crystal; space group; case; method; computed band gap [eV]
AgNi2Sb; P4/mmm, tetragonal; -; hybrid DFT (HSE06); 0.00
GaVF3; Pm-3m, cubic; +2% biaxial strain parallel to (001); r2SCAN+rVV10; 0.26